First-principles data

Randomly placed Mo atoms on Ti sites in TiSi2 [Fddd] (2.9 per 100 lattice sites, or 9% of the Ti sites) was studied in PBEsol, where its d<sub>min</sub>(Mo–Mo) equals 3.19 angstrom, its smallest separation between any molybdenum atom and its nearest titanium neighbour equals 3.16 angstrom, its smallest separation between any molybdenum atom and its nearest silicon neighbour equals 2.53 angstrom, its d<sub>min</sub>(Ti–Ti) equals 3.15 angstrom, its smallest separation between any titanium atom and its nearest silicon neighbour equals 2.52 angstrom and its d<sub>min</sub>(Si–Si) equals 2.49 angstrom.

Within PBEsol, a random distribution of Mo on the Cu sublattice of Cu [Fm-3m] (5.8 per 100 lattice sites, begun with parallel moments) (remark: relaxed without spin) is found to have a d<sub>min</sub>(Mo–Mo) of 2.25 angstrom, a smallest separation between any molybdenum atom and its nearest copper neighbour of 2.52 angstrom and a d<sub>min</sub>(Cu–Cu) of 2.43 angstrom.